First-principles data

GLLB-SC run on B6N5P (R32) (remark: doubtful) finished: average electron effective mass = 0.95 m_e
GLLB-SC run on ZrSSe, sheet, +1.5% biaxial strain in its plane finished: average electron effective mass = 0.55 m_e